Simulation summary

formula  space group  case  theory  E_f [eV]
TiMgO₃  C2/m  neutral O vacancy (4-fold site), 30-atom cell, from the pure elements  DFT (r2SCAN)  6.0
FeNiSb  R3m  neutral Sb vacancy, 24-atom cell, from the pure elements  DFT (r2SCAN)  3.6